DFT results

compound, space group, method, remark, result
GeHfO7SiSn, P1, PBEsol, -, static dielectric constant 20.3
GeInSbSe4, R3m, LDA, doubtful: it includes the strain energy of another functional's geometry, formation energy -0.32 eV/atom
Ag3Cs3P2, R-3m, PBEsol, -, elastic Debye temperature 134.2 K
AgIn5Te8, P-42m, r2SCAN, -, volume 36.0 Å³/atom